Calculated properties

Formula & Space group & System & Theory & Remark & Result \\
\hline
SiH2(NEt2)2 adsorbed on fluorinated rutile SnO2(110), with 4.7 terminal F and 4.7 bridging F per nm² & - & molecular adsorption, coverage 0.58 nm⁻² & RPBE-D3//r2SCAN+rVV10 & not checked against measurements; the gap nearly closes, so it's sensitive to the cell and method; depends on the slab's thickness; at best metastable, as a reacted form is lower in r2SCAN+rVV10 & E$_{ad}$ (negative values indicate attraction to the surface) -1.91 eV \\
TiAl$_{3}$ & #139 & (1 0 1) surface plane, Al3Ti-type (D0_22), relaxed 1×1 slab of 17.4 Å, cut across a 0.87 Å interlayer spacing, Al termination on both faces, on one face the Ti site 1.56 Å under the topmost atom & r2SCAN & r2SCAN probably overstates the clean faces' magnetism & out-of-plane displacement Δz from the bulk site (positive outward) 0.04 Å; in-plane displacement from the bulk position 0.01 Å; QTAIM atomic charge 0.87 e; d$_{min}$(Ti-Al) 2.723 Å; atomic moment μ$_{at}$ 0.01 μB \\
reaction Hf(CH3O)(MeCp)2(CH3)* + H* → Hf(CH3O)(MeCp)2* + CH4* on Hf/N-terminated HfN(100) & - & - & optB88-vdW//rev-vdW-DF2 & the same calculation in rev-vdW-DF2 missed its lab check; the barrier may be far too high, as the path may not begin at the reactant's lowest pose & E$_{a}$ relative to separately adsorbed reactants 2.37 eV \\
monoclinic HfO2 & P21/c & Nb on Hf's site next to Si on Hf's site, charge -1, spin 1, about C1 symmetry, nucleus: Si with 5 O at 1.69 to 1.86 Å, part of the defect, 3.26 Å from the atom with the most spin & PBEsol on HSE06 geometries & the isotropic part lacks core polarization & Fermi-contact hyperfine coupling a for silicon-29 -70.4 MHz; silicon-29 dipolar hyperfine coupling constant (A∥ − A$_{iso}$)/2 -1.37 MHz \\
β-Si$_{3}$N$_{4}$(0001) terminated with 6.0 OH and 6.0 NH groups per nm² & - & reaction O-H* + ZnEt2 → O-ZnEt* + C2H6 (first ligand exchange), cell cross-section 1.50 nm² parallel to the surface & transition-state theory on rev-vdW-DF2//r2SCAN+rVV10 & r2SCAN+rVV10 missed its lab check on barriers & log k (base 10, s⁻¹) referenced to the adsorbed state, T = 100 °C 4.7; log k (base 10, s⁻¹) referenced to the adsorbed state, T = 200 °C 6.5; log k (base 10, s⁻¹) referenced to the adsorbed state, T = 300 °C 7.6; log k (base 10, s⁻¹) referenced to the adsorbed state, T = 400 °C 8.4 \\
an O vacancy with added H near the interface of amorphous HfO2 on amorphous Al2O3 & - & 0.9 Å into the amorphous HfO2 from interface 1 & r2SCAN & one site in one model; the passivant doesn't stay bonded at the defect; includes a wider rearrangement of the stack; the same calculation in HSE06 missed its lab check & ε(+3/+1) − E$_{VBM}$, a-HfO$_{2}$ 2.35 eV \\
pristine rutile GeO$_{2}$(110) & - & etch step *OH + *OH → *O + H2O(g) (H2O forming from OH and a neighbouring OH; once the site has reacted with 2 HF), computational cell spanning 1.07 nm² in the surface plane & r2SCAN+rVV10 & sensitive to the slab's thickness; charges from the smooth valence density & Bader charge of the reacting H atom at the transition state 0.64 e \\
rutile TiO$_{2}$ with 1 Ti replaced by Sc and 1 interstitial lithium in a supercell of 16 formula units & - & lowest-energy ordering found, stress-free lattice, symmetry P1, ideal rutile axes chosen so that a ≤ b, single domain, mechanically clamped response at 0 K & LDA & the same calculation in r2SCAN+rVV10 missed its lab check; the rutile cell can't hold a distortion that may lower it; undoped rutile TiO2 comes out much too soft & smallest principal component of the static permittivity tensor 111; second-largest eigenvalue of the total (electronic + ionic) dielectric tensor 135; static dielectric constant κ along the highest-permittivity principal axis 193 \\
hexagonal BN & - & defect pair of an Al-on-B substitution and a B-on-N antisite, at the measured lattice, charge +1, spin 1/2, about Cs symmetry, nucleus: B with 2 B at 1.59 to 1.60 Å, part of the defect and with the most spin & HSE06 & in a test radical the isotropic part was over 25% off the all-electron value & isotropic ¹¹B hyperfine coupling constant 195 MHz; b(¹¹B) (A∥ = a + 2b) 28.7 MHz \\
hydroxyl-covered wurtzite-type ZnO(0001) bearing 5.6 bridge-bonded OH groups per square nanometer & - & surface O atom (bonded to H and Zn; accepting an H bond from O; 0.6 Å above the adsorbate-free surface's top heavy atom) beside reacted B2H6 (rearranged), adsorbed at a surface density of 0.92 × 10¹⁴ per cm² & PBEsol ΔSCF on r2SCAN+rVV10 geometries & its lab check passed, but had no case like this; the slab has an unscreened polarization field; the slab's own field lowers the top's lines by roughly 0.2 eV against the substrate's; other products may be lower & BE(O 1s) relative to E$_{vac}$ of the surface prior to adsorption (single-line experimental calibration) 534.45 eV; ΔE$_{B}$(O 1s) relative to the substrate line 0.92 eV \\
added Ag atom in a-LaAlO$_{3}$ & - & average of the lowest-energy sites of the cells & HSE06 on r2SCAN geometries & not checked against measurements; a learned potential made the glass & ε(-/+) − E$_{v}$ 3.81 eV \\
O_i defect in amorphous In-Ga oxide, cation ratio In:Ga = 1:5 & - & at the position where it settles into a peroxide moiety at charge 0, one O bridging Ga atoms at 2.00 and 2.09 Å, the other bridging Ga atoms at 1.87 and 1.99 Å & DD-PBE0 & a learned potential made the glass; not checked against measurements, and a related check on crystals missed; a single hole may be bound too weakly; one site in one model & E$_{c}$ − ε(2-/-) 2.49 eV; ε(2-/-) − E$_{v}$ 1.89 eV \\